When HfZr₂SiO₈ (Amm2) is calculated with r²SCAN+rVV10 (remark: doubtful: it includes the strain energy of another functional's geometry), the enthalpy of formation is -3.44 eV/atom.
When Pb₃Zr₂TiO₉ (Amm2) (-0.5% isotropic strain within the (001) plane) is calculated with DFT (PBE), the energy relative to the unstrained structure is 0.647 meV/atom and the half-trace of the in-plane stress tensor (compression negative) is -1.312 GPa.
We ran revPBE on Co₃Pt₂Ni₃ (Pm) and found that its net magnetization is 0.97 μB per atom.
When ordered Zr₁.₅Ti₁.₅InC (P4̄m2) is calculated with SevenNet-l3i5 (machine-learned potential), the G_Hill is 56.75 GPa, the aggregate Young's modulus Y (VRH) is 149.9 GPa, the C11 is 254.7 GPa, the C12 is 76.47 GPa, the C13 is 80.15 GPa and the C33 is 272.1 GPa.